## bare W(110), reaction HfCl4 → HfCl3* + Cl* at a full inhibitor layer of (tert-butyl)(dimethylamino)dimethylsilane (bound by SiMe2(tBu)(NMe2) → SiC8H20N* + ½ H2; 2.0 per nm²), 1.48 nm² cell, gas at 10 Pa
transition-state theory on optB88-vdW//r²SCAN+rVV10 results
remark: not checked against measurements; from a constrained structure, not a true saddle; the inhibitors move aside, over an unknown barrier; the top may be a constrained point on the way into the layer; with estimated vibrations
common logarithm of the net per-site reaction rate in s⁻¹ at 150 °C, competition from other reactions ignored: -13.7
common logarithm of the net per-site reaction rate in s⁻¹ at 250 °C, competition from other reactions ignored: -11.2
common logarithm of the net per-site reaction rate in s⁻¹ at 350 °C, competition from other reactions ignored: -9.7

## a-SiO2 with a surface OH coverage of 4.1 per nm², (cyclopentadienyl)tris(dimethylamido)hafnium adsorbed on a full inhibitor layer of octylphosphonic acid (bound by OctPO3H2 + OH* → PC8H18O3* + H2O; 4.1 per nm²), 1.45 nm² of surface per supercell
rev-vdW-DF2//r²SCAN+rVV10 results
remark: not checked against measurements; one patch of a glass that a learned potential made; the slab has a lower form
ΔE_ads for the molecularly adsorbed state (negative = stable): -0.63 eV

## a-HfO2 with a surface OH coverage of 6.7 per nm², inhibitor layer of CF3C2H4SH (bound by CF3C2H4SH + OH* → C3H4SF3* + H2O), in-plane cell area 1.19 nm², areal density of 0.8 molecules/nm²
r²SCAN+rVV10 results
remark: one patch of a glass that a learned potential made
top of the occupied states of the slab on the absolute (vacuum) energy scale: -5.97 eV
vacuum-referenced conduction band minimum (CBM) of the slab: -1.65 eV

## bare molybdenum(110), reaction [C4H9S]* + AlCl3 → Cl* + [C4H9S]AlCl2 at a full inhibitor layer of butanethiol (bound by BuSH → C4H9S* + ½ H2; 5.9 per nm²), 1.54 nm² of surface per supercell
r²SCAN+rVV10 results
remark: not checked against measurements; from a constrained structure, not a true saddle; the products lie above the transition state; the top may be a constrained point on the way into the layer
ETS relative to the separated reactants: 1.74 eV

## bare TiN(100), reaction NiCp2 → C10H9Ni* + H* (by C-H scission, with the H going to the surface's N; NiCp2 = bis(cyclopentadienyl)nickel), 1.16 nm² cell, gas at 10 Pa
transition-state theory on optB88-vdW//r²SCAN+rVV10 results
remark: r2SCAN+rVV10 missed its lab check on sticking probabilities; a higher saddle may lie on the way; a lower path may exist; the adsorbed molecule has a nearly broken bond; the product can fall back, so it assumes a further step that takes 1 s; with estimated vibrations
common logarithm of the net per-site reaction rate in s⁻¹ at 150 °C, competition from other reactions ignored: -11.0
common logarithm of the net per-site reaction rate in s⁻¹ at 250 °C, competition from other reactions ignored: -8.9
common logarithm of the net per-site reaction rate in s⁻¹ at 350 °C, competition from other reactions ignored: -7.5
common logarithm of the net per-site reaction rate in s⁻¹ at 450 °C, competition from other reactions ignored: -6.4

## bare ruthenium(0001), reaction Ru(EtCp)(dmpd) → C14H19Ru* + H* (by C-H scission; Ru(EtCp)(dmpd) = (2,4-dimethylpentadienyl)(ethylcyclopentadienyl)ruthenium) at a full inhibitor layer of ethanol (bound by EtOH → C2H5O* + ½ H2; 5.7 per nm²), less one molecule per cell,, supercell area 1.57 nm², p_gas = 10 Pa
transition-state theory on optB88-vdW//r²SCAN+rVV10 results
remark: not checked against measurements; assumes that the H is carried off; the inhibitors move aside, over an unknown barrier; with estimated vibrations
common logarithm of the net per-site reaction rate in s⁻¹ at 150 °C, competition from other reactions ignored: -8.4
common logarithm of the net per-site reaction rate in s⁻¹ at 250 °C, competition from other reactions ignored: -7.0
common logarithm of the net per-site reaction rate in s⁻¹ at 350 °C, competition from other reactions ignored: -6.0

## bare copper(111), reaction C3H7O* + H2 → iPrOH + H* at a full inhibitor layer of isopropanol (bound by iPrOH → C3H7O* + ½ H2; 3.4 per nm²), supercell area 1.48 nm², p_gas = 10 Pa
transition-state theory on r²SCAN+rVV10 results
remark: this method missed its lab check on layers' densities and losses
Ea(from adsorbed state, 250 °C) in the Arrhenius rate law: 0.48 eV
log10 of the prefactor of the reaction from the adsorbed state in s⁻¹ at 250 °C: 11.1
log10 k_fwd (k_fwd in s⁻¹, adsorbed reactant) at 250 °C: 6.5
log10 of the rate constant of the reverse reaction in s⁻¹ at 250 °C: 5.8
Arrhenius activation energy for desorption of the gaseous product at 250 °C: 0.54 eV
log₁₀ of the Arrhenius prefactor for desorption of the gaseous reaction product, in s⁻¹, at 250 °C: 16.1

## a-Al2O3 with a surface OH coverage of 7.2 per nm², reaction O-H* + ZnEt2 → O-ZnEt* + C2H6 (ZnEt2 = diethylzinc) at a full inhibitor layer of (dimethylamino)trimethylsilane (bound by SiMe3(NMe2) + H* → SiC3H9* + C2H7N; 2.7 per nm²), 1.11 nm² of surface per supercell
r²SCAN+rVV10 results
remark: one patch of a glass that a learned potential made; the slab has a lower form
net Bader charge of the reacting O atom at the TS: -1.58 e
net Bader charge of the reacting H atom at the TS: 0.47 e
net Bader charge of the reacting Zn atom at the TS: 0.98 e
net Bader charge of the reacting C atom at the TS: -0.40 e